Simulation summary

| Formula | Space group | Method | Surface energy per unit area [J/m^2] |
|---|---|---|---|
| AcGe3(0001) slab | R-3m, No. 166 | DFT-r2SCAN | 0.45 |